{"compound": "In4GaP5", "space_group": "I-4m2", "method": "PBE", "Voigt–Reuss–Hill shear modulus [GPa]": 33.89, "Young's modulus (Voigt–Reuss–Hill average) [GPa]": 86.02, "elastic modulus C11 [GPa]": 113.6, "elastic modulus C12 [GPa]": 24.92, "elastic modulus C13 [GPa]": 47.16}
{"compound": "NbWS4", "space_group": "P-6m2", "system": "+1% biaxial strain in the (0001) plane, other dimensions held", "method": "PBE+D3(BJ)", "mean nearest-neighbour (NN) spacing [Å]": 2.443, "minimum distance from W to its nearest neighbors [Å]": 2.429, "largest W–ligand distance in the first coordination shell [Å]": 2.429}
{"compound": "karrooite (MgTi2O5)", "space_group": "Cmcm", "method": "r²SCAN+rVV10", "calculated energy gap [eV]": 3.22, "measured": "band gap = 3.4 eV (pseudobrookite)"}
{"compound": "Mg10TlCd", "space_group": "C2", "method": "r²SCAN", "D(E) averaged from about 0.4 eV below to about 0.4 eV above EF [states/eV per atom]": 0.344}